Computed values

crystal; space group; case; method; remark; result
GeSi3O8; C2; -; HSE06@PBE; -; theoretical minimum direct band gap 6.578 eV
Ti7NiSi8; Pm; -; PET-OMat-S (machine-learned potential); without LO-TO splitting; maximum zone-center phonon frequency (no LO-TO splitting) 448 1/cm
MoSeTe; P-6m2; +2% biaxial strain parallel to (0001), zero out-of-plane strain; DFT (LDA); -; theoretical energy band gap 0.36 eV
Li3MnF7; R3m; -; PBE+U; -; max. atomic spin moment ms 2.970 μB